Simulation summary

| compound | space group | system | method | electron v_avg from x = 0 to 50 nm under an applied field of 100 kV/cm [10⁷ cm/s] | Monte Carlo electron mobility along the field [cm²/(V s)] |
|---|---|---|---|---|---|
| ZnGaAlAs2Se | P3m1 | bands: hse06, direction: fastest, kelvin: 300, field: 100, length: 50 | ensemble Monte Carlo (on r²SCAN's valleys corrected by HSE06) | 4.30 | 2800 |